Simulation summary

- gaseous AlH2(NiPr2), name: (diisopropylamido)dihydridoaluminium: G0W0@ωB97X-D3(BJ)//ωB97X-D3(BJ) BE of occupied level 1 (levels counted from the highest, degeneracies grouped) 8.4 eV
- F-modified Al(100) (18.9 F nm⁻² added to the bare surface), recoil ejection of F from the surface, kick along the outward normal to the F atom, which has 1 F-Al bond to the surface and lies 0.01 Å below the highest atom, 1.27 nm² cell at 0 K, one trajectory after a recoil of 9.075 eV: r2SCAN molecular dynamics maximum restoring force F_max on F 3.99 eV/Å, vertical rise Δz of F at maximum force 0.71 Å, exit angle relative to the surface normal as the fluorine breaks free 29 °, lateral kinetic energy of the F atom as it clears the surface 0.44 eV, E_kin of the slab at the instant the ejected F clears the surface 0.60 eV, max. displacement in the slab as the F gets clear 0.63 Å
- luzonite Ga3AlAs4 (P-43m), chromium at an interstitial site (Cr_i), an ordered alloy: hybrid DFT (HSE06) (remark: a lower state may be missing; less sure for a partly filled d or f shell; a charge may not be stable; this method missed its lab check) trap level E_t − E_v (2+/+) 0.02 eV, trap depth E_c − E_t (2+/+) 1.66 eV
- initially clean β-Si3N4(10-10) with 3.0 H/nm² adsorbed, 1.32 nm² cell: r2SCAN+rVV10 (remark: a rebuilt layer, which a real surface needn't reach; from a provisional projection) ICOHP(H-N), mean for added H bonded to 1 N -8.60 eV, mean hydrogen–nitrogen bond order (ICOBI) for added hydrogen bound to 1 N 0.80
- V_O+NH near the interface of amorphous HfO2 on amorphous SiO2, 1.2 Å into the amorphous HfO2 from interface 1: HISS (remark: one site in one model; a nearby site is lower; a lower state of another sort isn't counted; a lower structure may be missing; not checked against measurements) E_bind relative to a free NH radical (E_F = E_V + E_g/2 in amorphous HfO2, positive if exothermic) 4.61 eV
- zinc-blende InP (F-43m), In on P's site, charge -1, spin 1/2, about Cs symmetry, nucleus: In with 3 P at 2.58 Å and 1 In at 2.63 Å, 2.63 Å from the atom with the most spin: r2SCAN on HSE06 geometries (remark: the isotropic part lacks core polarization; in a test radical the isotropic part was over 25% off the all-electron value) A_iso(¹¹⁵In) -110 MHz, ¹¹⁵In anisotropic HF coupling A_aniso (A∥ = A_iso + 2A_aniso) -1.41 MHz
- clean (10-10) facet of AlN, ordered monolayer of the thiol C6H6S (R-SH → RS* + H*, R = phenyl, H* on a surface anion): rev-vdW-DF2 (remark: not checked against measurements; a small difference, which magnifies errors) grafting energy per additional molecule between grafting densities of 2.59 and 3.24 nm⁻² (negative = favourable) -2.8 eV, grafting energy per additional molecule between grafting densities of 3.24 and 4.32 nm⁻² (negative = favourable) -2.7 eV
- C (Fd-3m), Na on C's site, charge -2, spin 1/2, about C3v symmetry, nucleus: C with 3 C at 1.46 Å and 1 Na at 1.91 Å, 3.15 Å from the atom with the most spin, mean of 3 alike: r2SCAN on HSE06 geometries (remark: in a test radical the isotropic part was over 25% off the all-electron value) ¹³C Fermi contact term a 6.00 MHz, ¹³C anisotropic hyperfine parameter b (A∥ = a + 2b) 5.28 MHz